According to r2SCAN+rVV10, a P atom (bonded to 2 Si and 2 Ti of the surface) of reacted PCl3 (split into P (on Si and Ti) and 3 × Cl (on Ti)) on pristine (001) facet of C54-type TiSi$_{2}$ (θ = 0.64 nm⁻²) (remark: the thin slab distorts; the surface is metastable, as it has a lower form; other products may be lower) has a bond length between adsorbate P and surface Si of 2.22 Å, a smallest r(P–Ti) to a substrate atom of 2.63 Å, a largest P(adsorbate)–Ti(surface) bond distance of 2.88 Å and a height above the topmost non-hydrogen atom of the adsorbate-free surface of 1.5 Å.
According to DFT (PBEsol), Nb migration in bulk Mo (remark: the same calculation in r2SCAN missed its lab check) has a relative energy of substitutional Nb, referenced to the most stable Nb state there of 0.00 eV and a relative energy of the substitutional Nb–vacancy pair on Mo sites, referenced to the most stable Nb state there of 2.97 eV.
According to r2SCAN meta-GGA, the 11 O atoms (those within 4 Å of the defect) at an O vacancy holding one H (charge -1; as H on metal; the missing O was bonded to 3 In and 1 Zn; nearest metals In at 1.8 Å, In at 2.3 Å, Zn at 2.7 Å, In at 3.7 Å and In at 3.8 Å) in amorphous In-Zn oxide (In:Zn = 2:1) (remark: not checked against measurements; a learned potential made the glass; it may ionize in a larger cell; metals trap two of the electrons, and in HSE06 such forms are almost never as stable as charge +1; without the cell's charged background, about 0.2 eV higher per unit of positive charge) has a mean O 1s ΔBE (initial state, same atoms, defective minus defect-free) of 0.00 eV.
According to r2SCAN meta-GGA, an O vacancy near the interface of HfO2/SiO2 on Si(001) (model 2) (3.7 Å into the amorphous HfO2 from interface 3, the second interface of SiO2 with HfO2, at a site bonded to 3 Hf, Fermi level at the VBM of Si, against O2 molecules) (remark: one site in one model; not checked against measurements) has a ΔE$_{f}$, charge state +1 of 5.36 eV and a ΔE$_{f}$, charge state 0 of 6.22 eV.
At the rev-vdW-DF2 level, the band of the rock of CH3 bonded to C (mixed with the C-C stretch of CH2 bonded to C and Si; wag of CH2 bonded to C and Si; one mode per cell) at the reacting site after the step O-H* + Si(nPr)Cl3 → O-Si(nPr)Cl2* + HCl on amorphous SiO2 with 4.1 OH per nm² (1.5 nm² cell) (remark: such values missed their lab check in r2SCAN+rVV10; one small patch, and a learned potential made the glass; the product may have lower forms) shows a harmonic frequency of 1051 cm-1.
According to r2SCAN meta-GGA, hydrogen interstitial at the P-core 30-degree Shockley partial in GaP (space group #216) (Burgers vector 1/6⟨112⟩, line along ⟨110⟩, glide plane (111), core structure: glide set, with its core atoms paired along the line, one defect per 15.4 Å of line) has a d$_{min}$(H–X) in bulk, X = any neighboring atom, charge state +1 of 1.42 Å and a Löwdin charge of H in the bulk, charge state +1 of -0.02 e.
At the r2SCAN meta-GGA level, a Zn atom (neighbours O at 1.86, 1.99 and 2.07 Å; H at 1.67 Å; nearest metal Zn at 2.56 Å; 1.67 Å from the defect) at an O vacancy holding two H (charge 0; as two H on metals; the missing O was bonded to 1 Ga and 3 Zn; nearest metals Zn at 2.0 Å, Ga at 2.2 Å, Zn at 2.3 Å, Zn at 2.3 Å and Ga at 3.3 Å) in amorphous ternary oxide containing gallium and zinc in a mole ratio of 1 to 2 (remark: not checked against measurements; a learned potential made the glass; with the core hole its sign may differ) shows an initial-state Zn 1s binding energy relative to the average for zinc in the defect-free film of 0.87 eV and an initial-state Zn 1s core-level binding energy shift relative to the same atom in the defect-free structure of 0.63 eV.
According to r2SCAN meta-GGA, an In atom (bonded to 5 O; 2.88 Å from the defect) at interstitial H (charge +1; as a hydroxyl; nearest metals In at 2.5 Å, In at 2.7 Å, In at 2.7 Å, In at 2.8 Å and In at 2.9 Å) in amorphous In-Ga oxide (In:Ga = 2:1) (remark: such values missed their lab check, which had only other elements; a learned potential made the glass) has an indium-115 quadrupolar coupling C_Q of 205 MHz and a η$_{Q}$ of 0.61.
According to r2SCAN molecular dynamics, one impact of a neutral 50 eV Ar atom on clean Cu(111) surface (incident axis tilted 30° from the surface normal, two top-layer Cu atoms 0.44 and 1.77 Å off axis, slab T = 0 K, depth from the top host atom (+ below, − above)) (remark: one trajectory, not a mean) has a projectile kinetic energy E$_{k}$ at time 23.6 fs of 10.03 eV, a projectile kinetic energy E$_{k}$ at time 32.6 fs of 12.44 eV, a projectile kinetic energy E$_{k}$ at time 48.4 fs of 13.30 eV, a projectile kinetic energy E$_{k}$ at time 64.5 fs of 13.68 eV, a projectile kinetic energy E$_{k}$ at time 72.5 fs of 13.74 eV and a projectile kinetic energy E$_{k}$ at time 88.5 fs of 13.76 eV.
According to HSE06 hybrid DFT, a Mo substitutional on Ga in GaN (charge +1, spin 1, about C3v symmetry, nucleus: Mo with 4 N at 1.97 to 2.02 Å, part of the defect and with the most spin) has a Voronoi atomic spin population ρ of 1.566 electrons, a net s-electron spin within the atom's projector augmented-wave sphere of 0.008 electrons, a PAW-sphere p spin population of the atom of -0.006 electrons and a d-orbital spin population in the atom's PAW sphere of 1.403 electrons.
At the r2SCAN meta-GGA level, the recoil ejection of W from the surface of initially adsorbate-free W(110) slab with O added at an areal density of 4.7 nm⁻² (kick along the outward normal to W, 10 W-W and 2 W-O bonds to the surface, 1.15 Å below the highest atom, 0.85 nm² cell at 0 K) (remark: this method missed its lab check on differences between elements' cohesive energies; the free atom's calculated spin isn't the real one's) shows a ΔE for removal of neutral W to infinity (all atoms frozen) of 10.97 eV.
According to transition-state theory on HSE06-D3(BJ)//r2SCAN+rVV10, the etch step (*Ge)GeF3 + HF(g) + H2O(g) → *GeH + GeF4(g) + H2O(g) (HF breaking the last Ge-Ge back bond, with H2O as the proton's relay; once the site has reacted with 2 HF) on Ge(111), with one H on each top Ge atom (1.25 nm² cell) (remark: r2SCAN+rVV10 missed its lab check on barriers; a barrierless path may exist; a lower path may exist; other bonds change too; the products lie above the transition state) has a log base 10 of the per-second reaction rate constant of the adsorbed species at 25 °C of -23.2, a log base 10 of the per-second reaction rate constant of the adsorbed species at 250 °C of -8.3 and a log base 10 of the per-second reaction rate constant of the adsorbed species at 600 °C of -0.3.